Computed values

When a Ga atom (bonded to 5 O; 4.00 Å from the defect) at an O vacancy (charge 0; the missing O was bonded to 1 In and 2 Ga; nearest metals In at 1.3 Å, Ga at 1.6 Å, In at 3.5 Å, Ga at 3.5 Å and Ga at 3.5 Å) in In-Ga-O in the amorphous phase (In:Ga at. ratio 1:1) is calculated with r²SCAN (remark: such values missed their lab check; a learned potential made the glass; includes a lasting rearrangement of the glass), the NQCC C_Q for Ga-71 is -14.9 MHz and the electric field gradient asymmetry parameter is 0.85.